- Ga3Cr2Nb4C3 (space group C2/c, monoclinic): r²SCAN average Bader charge of Nb 1.35 e, average Bader charge of Cr 0.92 e, average Bader charge of Ga -0.63 e, average Bader charge of C -1.78 e
- CuVS2 (space group P63/mmc): r²SCAN average Bader charge of Cu 0.40 e, average Bader charge of V 1.43 e, average Bader charge of S -0.91 e
- ZrNbO4 (space group P21/c): r²SCAN average Bader charge of Zr 2.69 e, average Bader charge of Nb 2.55 e, average Bader charge of O -1.31 e
- RhZr4N2 (space group Cmcm, orthorhombic): r²SCAN average Bader charge of Zr 1.56 e, average Bader charge of Rh -2.32 e, average Bader charge of N -1.96 e